DFT results

Task: estimate the HSE result for an As dangling bond (backed by one As, one Ga and one In) with added F near the interface of Al2O3 on As-terminated In0.5Ga0.5As(001) (0.9 Å into the In0.5Ga0.5As from interface 1, the upper As-terminated (001) face of In0.5Ga0.5As against Al2O3) (remark: one site in one model; shallow levels aren't counted; a lower structure may be missing; the passivant doesn't stay bonded at the defect; the defect moves or rebonds away from this site).
Answer: most stable defect charge state with the Fermi energy at the valence-band maximum of In0.5Ga0.5As -1 e and q (E_F at In0.5Ga0.5As CBM) -2 e